DFT results

crystal, symmetry, case, theory, remark, result
CdZnSSe (11-20) surface, R3m, slab thickness = 10.0 Å, DFT (PBE), -, electron affinity 3.99 eV
icosahedral boron arsenide (B6As), -, "(10-11)-oriented surface, slab thickness = 9.7 Å", DFT-LDA, doubtful: it includes the strain energy of another functional's geometry, surface energy 3.02 J/m2